Calculated properties

- hexagonal Sc3In in P63/mmc: r2SCAN+D4 longitudinal speed of sound 5.30 km/s, transverse speed of sound 3.11 km/s, Debye temperature 361 K; vs experiment: Debye temperature 343 K (from elastic constants, sound velocity)